Simulation summary

| Crystal | Case | Method | Remark | Principal ²⁷Al hyperfine coupling of smallest magnitude [MHz] | Principal ²⁷Al hyperfine coupling of second-largest magnitude [MHz] | Largest-magnitude principal component of A(²⁷Al) [MHz] |
|---|---|---|---|---|---|---|
| wurtzite aluminium nitride | Be–Ti complex (BeAl–TiAl), charge -1, spin 1/2, about Cs symmetry, nucleus: Al with 4 N at 1.85 to 1.92 Å, 3.07 Å from the atom with the most spin, mean of 2 alike | HSE06 hybrid DFT | the isotropic part lacks core polarization | 3.44 | 3.56 | 6.28 |